Simulation summary

Ga₂Pd₂Mg₇ (C2/m, No. 12); r2SCAN; D_calc 4.31 g/cc; energy relative to competing phases 4 meV/atom; cohesive energy per atom 2.74 eV/atom; Fermi-level density of states 0.29 per eV per atom
InSc₃S₆ (C2, No. 5); r2SCAN; D_calc 3.36 g/cc; energy relative to competing phases 33 meV/atom; cohesive energy per atom 5.03 eV/atom
Hf₂S (P6₃/mmc, No. 194); r2SCAN; D_calc 11.11 g/cc; energy relative to competing phases -44 meV/atom; cohesive energy per atom 6.40 eV/atom; Fermi-level density of states 0.37 per eV per atom; vs observed: density 11 g/cm³ (x-ray)
chalcopyrite CuGaS2 (I-42d); r2SCAN; D_calc 4.41 g/cc; energy relative to competing phases -68 meV/atom; cohesive energy per atom 3.87 eV/atom; vs observed: density 4.29 g/cm³ (chalcopyrite)
Nb₂Te₂Se (C2/m, No. 12); LDA; D_calc 7.97 g/cc; energy relative to competing phases 12 meV/atom; Fermi-level density of states 0.30 per eV per atom
HgAg₆Br₈ (Fm-3m, No. 225); r2SCAN; D_calc 6.39 g/cc; energy relative to competing phases 5 meV/atom; cohesive energy per atom 2.36 eV/atom
ZnSnSbP (Cc); r2SCAN; D_calc 5.24 g/cc; energy relative to competing phases 27 meV/atom; cohesive energy per atom 2.83 eV/atom
Th₄Si₃S (I4/mmm, No. 139); r2SCAN+rVV10; D_calc 8.18 g/cc; energy relative to competing phases -4 meV/atom; cohesive energy per atom 6.46 eV/atom; Fermi-level density of states 0.41 per eV per atom
W₂P₃ (C2/m, No. 12); r2SCAN; D_calc 9.83 g/cc; energy relative to competing phases 24 meV/atom; cohesive energy per atom 5.62 eV/atom; Fermi-level density of states 0.30 per eV per atom
LaNiAl6 (P4/mmm); r2SCAN; D_calc 4.02 g/cc; energy relative to competing phases -12 meV/atom; cohesive energy per atom 4.23 eV/atom; Fermi-level density of states 0.22 per eV per atom
PrRbTe₄ (P4/nbm, No. 125); r2SCAN+rVV10; D_calc 5.54 g/cc; energy relative to competing phases 2 meV/atom
D019 Rh₃Mo; r2SCAN; D_calc 12.00 g/cc; energy relative to competing phases -45 meV/atom; cohesive energy per atom 5.73 eV/atom; Fermi-level density of states 0.83 per eV per atom
CoYBC (P4/nmm, No. 129); r2SCAN; D_calc 5.84 g/cc; energy relative to competing phases 58 meV/atom; cohesive energy per atom 6.09 eV/atom; Fermi-level density of states 0.54 per eV per atom
RhZr₃O (Cmcm, No. 63); r2SCAN+rVV10; D_calc 7.83 g/cc; energy relative to competing phases -8 meV/atom; cohesive energy per atom 6.89 eV/atom; Fermi-level density of states 0.46 per eV per atom
Ni₄ErP₂ (P4₂/mnm, No. 136); r2SCAN; D_calc 8.77 g/cc; energy relative to competing phases -1 meV/atom; Fermi-level density of states 0.69 per eV per atom
argyrodite Ag₈GeS₆; r2SCAN; D_calc 6.20 g/cc; energy relative to competing phases -23 meV/atom; cohesive energy per atom 3.20 eV/atom; vs observed: density 6.29 g/cm³ (argyrodite)